## Ta2Te2O11 (No. 14)
r2SCAN results
net moment: 0.00 μB/atom

## Pt8AlGe7 (Pm)
OFR2 results
volume: 16.1 Å³/atom

## germanium disulfide (No. 24), (011) slab
r²SCAN+rVV10 results
remark: may be polar
surface energy: 0.28 J/m2